Simulation summary

| Crystal | Case | Method | Remark | d_min(Mg–C) [Å] | Maximum Mg–C bond length [Å] | d(Mg–O_surf) [Å] | z coordinate relative to the highest non-hydrogen atom of the slab without adsorbate [Å] |
|---|---|---|---|---|---|---|---|
| OH/NH-terminated β-Si3N4(0001) with 6.0 OH nm⁻² and 6.0 NH nm⁻² | Mg atom (bonded to 10 C, and to O of the surface) of intact adsorbed MgCp2, surface coverage 0.67 nm⁻² | r²SCAN+rVV10 | the surface is metastable, as it has a lower form | 2.35 | 2.51 | 2.17 | 2.2 |